Simulation summary

- wurtzite AlN [P63mc], interstitial N next to interstitial N, charge -2, Cs symmetry: HSE06 at r2SCAN's lattice shortest N–N bond length at the defect 1.497 angstrom, N–N distance, 2nd shortest at the defect 1.518 angstrom
- bixbyite yttria, O-site N paired with O-site N (N_O–N_O), C2-symmetric defect with net charge +2: RPBE at r2SCAN's lattice length of the defect's N-N bond 1.284 angstrom